DFT results

Calculations on orthorhombic RbAuSe [Cmcm] (under biaxial strain of +3% in the (001) plane) with PBEsol yield a one-third of the trace of the high-frequency dielectric tensor of 4.723 and a direction-averaged n(0) of 2.173.
With PBEsol, we obtain for BAs [F-43m] (on the lattice of BP) a one-third of the trace of the high-frequency dielectric tensor of 9.404, a direction-averaged n(0) of 3.067 and a birefringence (ne − no) of 0.000. In experiments on unstrained BAs (zincblende, F-43m), the refractive index is 3.04 (at 908 nm).
Calculations on trigonal Pb2ZnSTe2 [P3m1] with PBE (remark: doubtful) yield a one-third of the trace of the high-frequency dielectric tensor of 8.849 and a direction-averaged n(0) of 2.975.
Calculations on trigonal AlB2N2P [P3m1] with PBEsol (remark: doubtful) yield a one-third of the trace of the high-frequency dielectric tensor of 6.788 and a direction-averaged n(0) of 2.605.
Calculations on monoclinic Ca2VN3 [C2/c] (under biaxial strain of +2.25% in the (001) plane) with r2SCAN+D3(BJ)-ATM yield a one-third of the trace of the high-frequency dielectric tensor of 6.298 and a direction-averaged n(0) of 2.510.
With PBEsol, we obtain for rhombohedral ZrSiC2 [R3m] (+1.6% [0001] uniaxial strain) (remark: doubtful) a one-third of the trace of the high-frequency dielectric tensor of 15.07 and a direction-averaged n(0) of 3.882.
With PBEsol, we obtain for orthorhombic TaNbN2 [Imm2] (remark: doubtful) a one-third of the trace of the high-frequency dielectric tensor of 22.79 and a direction-averaged n(0) of 4.773.
With PBEsol, we obtain for orthorhombic K2NaGaAs2 [Ibam] (under biaxial strain of -1% in the (001) plane) (remark: doubtful) a one-third of the trace of the high-frequency dielectric tensor of 7.776 and a direction-averaged n(0) of 2.789.
Calculations on anatase-type zirconium(IV) oxide [I41/amd] (-1.5% [001] uniaxial strain) with PBE yield a one-third of the trace of the high-frequency dielectric tensor of 4.424, a direction-averaged n(0) of 2.103 and a birefringence (ne − no) of -0.048. As measured, unstrained ZrO2 (baddeleyite, P21/c) has a size of the birefringence of 0.07 (greatest minus least index). As measured, unstrained ZrO2 (phase not stated) has a refractive index of 2.2 (average index). As measured, unstrained ZrO2 (tetragonal, P42/nmc) has an electronic permittivity of 4.9 (average over directions).
With PBEsol, we obtain for orthorhombic strontium titanium trioxide [Amm2] a one-third of the trace of the high-frequency dielectric tensor of 6.248 and a direction-averaged n(0) of 2.500. Experimentally, SrTiO3 (cubic, Pm-3m) has a refractive index of 2.38 (at 656.3 nm). Experimentally, SrTiO3 (perovskite, Pm-3m) has an electronic permittivity of 5.2.
Calculations on rhombohedral KRbSn2O3 [R-3m] (under biaxial strain of +1.6% in the (0001) plane) with LDA (remark: doubtful) yield a one-third of the trace of the high-frequency dielectric tensor of 5.507.
Calculations on diamond-structure elemental silicon (at a pressure of 1.5 GPa) with PBEsol yield a one-third of the trace of the high-frequency dielectric tensor of 13.30, a direction-averaged n(0) of 3.647 and a birefringence (ne − no) of 0.000. Experimentally, Si (Fd-3m) at ambient pressure has an electronic permittivity of 12 (rounded value) and a refractive index of 3.5 (typical value).
With RPBE, we obtain for cubic potassium hexahydridoplatinate(IV) [Fm-3m] a one-third of the trace of the high-frequency dielectric tensor of 2.763, a direction-averaged n(0) of 1.662 and a birefringence (ne − no) of 0.000.
With PBE, we obtain for orthorhombic Cd2ZnS2Se [Imm2] (remark: doubtful) a one-third of the trace of the high-frequency dielectric tensor of 6.770 and a direction-averaged n(0) of 2.602.
With PBEsol, we obtain for monoclinic Sc5InN6 [C2/m] (remark: doubtful) a one-third of the trace of the high-frequency dielectric tensor of 10.47 and a direction-averaged n(0) of 3.236.
Calculations on zinc blende cadmium(II) telluride (+0.5% [111] uniaxial strain) with PBEsol (remark: doubtful) yield a one-third of the trace of the high-frequency dielectric tensor of 9.552 and a direction-averaged n(0) of 3.091. When unstrained CdTe (F-43m) is measured, the refractive index is 2.67 (below the gap). When unstrained CdTe (cubic, F-43m) is measured, the electronic permittivity is 7.2.